Computed values

| Compound | Space group | Theory | Remark | net magnetic moment μ [Bohr magnetons per atom] |
|---|---|---|---|---|
| BaGa2Se3S | Ama2 | r2SCAN | - | 0.00 |
| Zn5Sn4Ta2O18 | R-3 | r²SCANh | - | 0.00 |
| YAG (Y3Al5O12) | - | r2SCAN | - | 0.00 |
| NiFeTh3N5 | C2/m | r²SCAN+rVV10 | the magnetic order is undecided | 0.30 |
| UZrN2 | R-3m | PBEsol | - | 0.00 |
| TiNb2WSe2 | C2/m | r2SCAN | - | 0.00 |
| Bi4Ti3O12 | P-1 | PBEsol | - | 0.00 |
| γ-GaSe | - | HSE06+D3 | - | 0.00 |
| Ba2CdMnO4 | P3121 | r²SCAN+U | - | 0.00 |
| Ca3Mg3Te2O12 | P1 | r²SCAN+rVV10 | - | 0.00 |
| Ni4AgBi5 | Cmcm | r²SCAN+rVV10 | - | 0.00 |
| RePt4 | I4/m | r2SCAN | - | 0.00 |